Simulation summary

formula; space group; system; theory; work function [eV]
AlLa3; Pm-3m; (211) facet; r2SCAN meta-GGA; 2.8
NbZrC2; I41/amd; (001) facet; r2SCAN meta-GGA; 3.5
tetragonal Mo2B; -; (101) facet; r2SCAN meta-GGA; 4.0
hexagonal ReB2; P63/mmc; (11-20) surface; DFT (PBE); 4.8
PdCoP; P4/nmm; (101) facet, ISPIN = 1; r2SCAN meta-GGA; 4.7
Pd2Al2Si; P-3m1; (01-11) surface; r2SCAN meta-GGA; 4.2
Os2NbLu; P4/mmm; (001) facet; r2SCAN meta-GGA; 2.4
Zn2AuAg; Fm-3m; (100) facet; r2SCAN meta-GGA; 4.3
Re3Tc; P63/mmc; (0001) surface; r2SCAN meta-GGA; 4.9
Pd2YSb; Fm-3m; (111) facet; r2SCAN+rVV10; 4.7
NbZrP; P63mc; (10-10) facet; r2SCAN meta-GGA; 4.4
Au3Cd; I4/mmm; (114) surface; r2SCAN meta-GGA; 4.8
LaMgIn; P63/mmc; (10-10) surface; r2SCAN meta-GGA; 3.7
Re2Al; I4/mmm; (110) surface; r2SCAN meta-GGA; 4.7
NiLu; Cmcm; (111) facet, ISPIN = 1; r2SCAN meta-GGA; 3.6
CsCl-type ZnTi; -; (210) facet; r2SCAN meta-GGA; 4.1
Ru2NbZr; Fm-3m; (110) facet; r2SCAN meta-GGA; 4.3
L21 InAu2Y; -; (110) facet; r2SCAN meta-GGA; 3.9
PdB; P63/mmc; (10-10) surface; r2SCAN meta-GGA; 4.5